V3MoO6 in R3 (start: r²SCAN+U) was studied in spin-polarised G0W0 from r²SCAN+U, where its energy of the lowest unoccupied d state above the CBM (G0W0 from r2SCAN+U) equals 0.00 eV.